hydroxylated monoclinic ZrO₂ (-111) surface with a bridging OH density of 4.5 nm⁻², reaction C2H5O* + H2 → EtOH + H* at a full inhibitor layer of ethanol (bound by EtOH + OH* → C2H5O* + H2O; 4.5 per nm²), A = 1.33 nm² per cell by r²SCAN+rVV10 => H–Zr bond length of the newly formed bond in the product 2.11 angstrom